Computed values

crystal  space group  system  theory  result  experimental value
copper niobium selenide (Cu₃NbSe₄)  No. 121  -  DFT (r2SCAN)  directionally averaged hole effective mass (harmonic mean) 0.593 m0  -
WSn₂  No. 70  -  DFT (r2SCAN)  density of states within about 0.4 eV of the Fermi energy 0.406 states/eV per atom  -
hexagonal tungsten mononitride  No. 187  -  DFT-PBEsol  formation energy from the elements -0.3 eV atom⁻¹  formation enthalpy = -24.5 kJ/mol, or -0.127 eV/atom (δ, WC-type, 298 K)
barium magnesium fluoride (BaMgF₄)  No. 63  uniaxially strained by +2% along [010]  DFT (LDA)  electron effective mass 0.50 m0  -